Computed values

According to r2SCAN+rVV10, Zn4Sb2Te3 in P-4m2 has a modulus of elasticity in shear of 22 GPa and a tensile modulus of 56 GPa.
At the HSE06+D3 level, Sn2Ag2Te3 in R-3m shows a calculated min. direct gap of 0.71 eV, a volumetric mass density of 7.28 g/cm^3 and an energy relative to competing phases of 25 meV per atom.
According to r2SCAN, Mg2ZrAlB8 in P6/mmm has an ω_max(Γ) without LO-TO splitting of 866 cm-1.
At the r2SCAN, for the best-conducting or the mean polarisation level, Na4Li8Sn3Sb in Pm-3m shows an E_pl of the lowest plasmon mode (best-conducting or average polarization) of 1.81 eV.
According to r2SCAN, the (0001) surface plane of SnIr in P-62m has a surface formation energy of 1.23 J m⁻².
According to Boltzmann equation in r2SCAN, ZnMg2S3 in Cc has a κ_ph anisotropy ratio (max/min, 300 K, r2SCAN-BTE) of 1.20, a 300 K lattice thermal conductivity (LTC) in the lowest-κ direction from r2SCAN Boltzmann transport calculations of 11.67 W m-1 K-1, a mean fractional phonon linewidth at T = 300 K from r²SCAN Boltzmann transport calculations of 0.87 % and an avg. lattice thermal conductivity (LTC) at 300 K with the r2SCAN meta-GGA of 12.9 W m-1 K-1.
According to r2SCAN's bands fitted to HSE06's (with spin-orbit coupling), Te5S in C2 (temperature: 300, bands: hse06, carriers: holes, doping: 19) has a HSE06+SOC band gap of the bands used of 0.81 eV.
According to r2SCAN, CoLi5N4 in P4/m has a bulk modulus of 116 GPa.
According to HSE06, BeAg2GeS4 in I-4 has a calculated bandgap energy of 2.66 eV.
According to Meep, on r2SCAN+U, Ni2LiO4 in P4332 (gap: own, wavelength: 365, period: 100, width: 30, height: 150) has a wire-grid PER at 365 nm of 25.6 dB and a transmittance of the wire-grid polariser at a wavelength of 365 nm of 66 %.
At the PBEsol level, CoBO3 in R-3c (temperature: 300) shows a maximum directional κ_lat at T = 300 K from the phonon BTE with PBEsol force constants of 59.86 W m-1 K-1, a κ_l,avg (300 K, isotopically pure, BTE, PBEsol) of 59.02 W m-1 K-1, a relative contribution of four-phonon processes to the scattering of heat-carrying modes at 300 K, from the Boltzmann transport equation with the PBEsol functional of 2.5 %, a MFP above which phonons contribute half of κ_L at 300 K from the Boltzmann transport equation with PBEsol of 93.4 nm, a phonon thermal conductivity in the a direction at 300 K from the BTE with PBEsol force constants of 59.86 W m-1 K-1 and a κ_L along b at 300 K (BTE, PBEsol) of 59.86 W m-1 K-1.
At the r2SCAN level, ZrSnO4 in I41md shows a volumetric mass density of 6.06 g/cm^3, an energy relative to competing phases of 66 meV per atom and a crystal binding energy relative to isolated atoms of 6.12 eV/atom.